{"formula": "GaCsH4(100) slab", "sg": "Pnma", "case": "9.9 Å thin film", "xc": "PET-OMat-S (machine-learned potential)", "remark": "doubtful: the cells may differ in a second way, such as a distortion that only some of them made, so their differences needn't come from the stated change", "specific surface energy [J m⁻²]": 0.10}
{"formula": "Cd2OSe", "sg": "Cmc21", "case": "(110) surface, 3.6 Å film", "xc": "hybrid DFT (HSE06)", "calculated smallest direct gap [eV]": 2.938}